Simulation summary

## FePTa [Pnma]
r²SCAN results
formation energy from the elements: -0.7 eV atom⁻¹